Computed values

Compound & Symmetry & System & Functional & Result & experiment \\
\hline
Ga$_3$AsSb$_2$ & Imm2, no. 44 & - & BLYP & volume 30.1 Å³ per atom & - \\
Pb2O3 & Cmcm & -1% uniaxial strain along [100] & DFT (PBEsol) & electron effective mass 0.50 electron masses & - \\
Sn$_3$SiO$_8$ & C2/m, no. 12 & ε$_{biax}$ = -1% in the (001) plane & DFT (PBEsol) & electron effective mass 0.23 electron masses & - \\
Ta$_6$Cr$_7$ & R$\bar{3}$m, no. 166 & - & DFT (PBEsol) & theoretical band gap 0.00 eV & - \\
MoReS$_2$Te$_2$ & P$\bar{6}$m2, no. 187 & - & r2SCAN meta-GGA & density of states within about 0.2 eV of the Fermi level 0.435 states/eV per atom & - \\
Sb$_2$Se$_2$Te & - & 2D form & DFT (PBE) & ionization energy 5.53 eV & - \\
LiAgCl$_2$ & R$\bar{3}$m, no. 166 & -0.8% [1$\bar{1}$00] uniaxial strain & SevenNet-l3i5 (machine-learned potential) & volume 19.8 Å³ per atom & - \\
SnGeSi$_2$O$_8$ & Pm, no. 6 & ε$_{biax}$ = +2% in the (010) plane & DFT-LDA & volume 9.2 Å³ per atom & - \\
hcp In & P6$_3$/mmc, no. 194 & - & r2SCAN meta-GGA & density of states within about 0.2 eV of the Fermi level 0.441 states/eV per atom; mean Fermi velocity 14.71 10⁵ m/s & - \\
hexagonal ZnSe & - & - & DFT (PBEsol) & lattice constant a 3.974 Å; lattice constant c 6.530 Å; density 5.368 g/cm³; mean distance to the nearest neighbour 2.438 Å; shortest distance from Zn to its first shell of neighbours 2.438 Å; longest distance from Zn to its first shell of neighbours 2.442 Å & a = 4.01, c = 6.54 Å (wurtzite), density 5.26 g/cm³ (wurtzite, 300 K) \\
W$_4$S$_3$Se$_5$ & Cm, no. 8 & +1.5% [010] uniaxial strain & PBE+D3(BJ) & energy relative to the unstrained cell 2.554 meV/atom; uniaxial stress, positive in tension 2.971 GPa & - \\
rock salt HfN & Fm$\bar{3}$m, no. 225 & - & revTPSS & density of states within about 0.2 eV of the Fermi level 0.303 states/eV per atom; mean Fermi velocity 10.92 10⁵ m/s & - \\